Simulation summary

compound & symmetry & functional & remark & bulk over shear modulus & longitudinal sound speed [km/s] & transverse sound speed [km/s] & mean sound speed [km/s] & Debye temperature [K] & minimum lattice thermal conductivity [W/(m K)] \\
\hline
Y$_5$Rh$_4$Pt & No. 123 & r2SCAN & metallic, and in good metals electrons carry most of the heat & 3.55 & 4.33 & 1.96 & 2.21 & 241 & 0.62 \\
CaTi$_8$S$_{16}$ & No. 164 & r²SCAN+rVV10 & metallic, and in good metals electrons carry most of the heat & 1.50 & 5.34 & 3.17 & 3.51 & 384 & 0.88 \\
Sc4SnSbN & Cmcm & r2SCAN & metallic, and in good metals electrons carry most of the heat & 1.86 & 5.56 & 3.11 & 3.46 & 378 & 0.88 \\
Y$_6$SnP$_3$S$_2$ & No. 12 & r2SCAN & metallic, and in good metals electrons carry most of the heat & 1.56 & 5.67 & 3.33 & 3.69 & 384 & 0.84 \\